ordered In0.25Al0.75P in P-43m, #215 | derived from a search for surface states (r2SCAN) | semi-local surface gap normalised to the bulk value, Eg,surf/Eg,bulk 77 %
Fe3Mn8H22 in P-43m, #215 | DFT (r2SCAN) | max. atomic moment 4.00 Bohr magnetons | μ0M 0.00 T | energy of the lowest non-ferromagnetic order relative to the ferromagnetic state -245 meV per magnetic atom
Zn6As3Br2Cl in Pbam, #55, lithium incorporated on the zinc sublattice (Li_Zn) | r2SCAN+rVV10, against HSE06's band edges | deepest defect energy level (above the VBM or below the CBM, whichever is closer) 1.09 eV | donor level below the CBM 1.40 eV | energy of the defect's acceptor level (E_VBM = 0) 1.09 eV
Nb2AlLi7O10 in P1, #1 | DFT (r2SCAN) | self-trapped electron level depth 2.25 eV | energy gain on self-trapping of an excess electron 1.01 eV | depth of the small electron polaron state localised on niobium 2.25 eV
BeGa2SiN4 in I-4 | DFT (r2SCAN) | bulk modulus 216 GPa
BaLa2Sc2Si2S in P4/nmm | DFT (r2SCAN) | calculated density 4.45 g/cm^3 | cohesive energy (E_coh) 4.88 eV/atom | DOS at EF 0.578 per eV per atom
TiZn12S13 in R3, #146 | hybrid DFT (HSE06) (remark: the magnetic order is undecided) | max. atomic moment 1.45 Bohr magnetons | μ0M 0.04 T | energy of the lowest non-ferromagnetic order relative to the ferromagnetic state 0.0 meV per magnetic atom
TlNi2S2 in I4/mmm | DFT (r2SCAN) | ΔHf -0.39 eV/atom
Ca2SrB12O21 in Pmn21, #31 | DFT (r2SCAN) | total magnetic moment per atom 0.00 μ_B/atom
ZnBi2S4 in Fd-3m, #227 | DFT (r2SCAN) | calculated energy gap 0.60 eV
manganese metasilicate in P21/c, #14 | r2SCAN+U | calculated minimum direct band gap 3.30 eV
Al2Rh4CsSi2 in P4/mmm, #123 | DFT (r2SCAN) | calculated density 6.26 g/cm^3 | E_compound − E_competing phases 174 meV/atom | cohesive energy (E_coh) 5.05 eV/atom | DOS at EF 0.35 per eV per atom
Ta4B2C3 in P-6m2 | DFT (r2SCAN) | bulk modulus 325 GPa
(100)-oriented KB3CN2 surface in Amm2, #38 | DFT (r2SCAN) (remark: may be polar) | specific surface energy 0.66 J/m^2
MnBaO2 in P3121, #152 | r2SCAN+U | calculated density 5.31 g/cm^3 | E_compound − E_competing phases -2 meV/atom
Cu2S in P43212 | DFT (r2SCAN) | shallow-donor binding energy in the hydrogenic effective-mass approximation 19.7 meV | aB* of a hydrogen-like donor 25.7 Å | ε_static (point-charge screening) 14.2
Cd7Ag24O32 in I23, #197 | DFT (r2SCAN) | volume per atom 13.4 A^3/atom
MnFe3Al4 in I4/mmm | DFT (r2SCAN) | total magnetic moment per atom 0.71 μ_B/atom
NiVTcO7 in P-3 | r2SCAN+U+rVV10 | shear modulus μ 41 GPa | Young modulus 99 GPa
perovskite BaZrS3 in Pnma | DFT (r2SCAN) | total magnetic moment per atom 0.00 μ_B/atom
GaCa2Si3 in Imm2, #44 | DFT (r2SCAN) | volume per atom 20.7 A^3/atom
Zn4CsAs3 in P4/mmm, #123 | G0W0 from r2SCAN (with r2SCAN's spin-orbit coupling added) | calculated lowest direct G₀W₀ quasiparticle gap including SOC 0.67 eV | smallest vertical gap minus band gap by single-shot GW including spin-orbit effects 0.00 eV
CaBe2P2 in P-3m1 | hybrid DFT (HSE06) | calculated energy gap 1.37 eV
In2Cu2Ba3O5Se2 in I4/mmm, #139 | DFT (r2SCAN) | calculated density 6.66 g/cm^3 | E_compound − E_competing phases -1 meV/atom | cohesive energy (E_coh) 4.61 eV/atom